DFT results

With r2SCAN+rVV10, we obtain for interstitial H near the interface of h-BN on monolayer MoS2 (3.6 Å into the h-BN from interface 2, bonded to 1 N at charge +1, bonded to 2 B at charge -1) (remark: one site in one model; a metastable level in HSE06; not converged with the cell's size; the same calculation in HSE06 missed its lab check) a transition level above valence band of monolayer MoS2 (0/-1) of 1.56 eV.

With TASK, we obtain for an S vacancy with added 2 F near the interface of amorphous SiO2 on monolayer MoS2 (d = 1.5 Å from interface 1 into ML MoS2) (remark: one site in one model; a nearby site is lower; a lower state of another sort isn't counted; the defect moves or rebonds away from this site; includes a wider rearrangement of the stack; the same calculation in HSE06 missed its lab check) a transition level above valence band of monolayer MoS2 (0/-1) of 1.05 eV.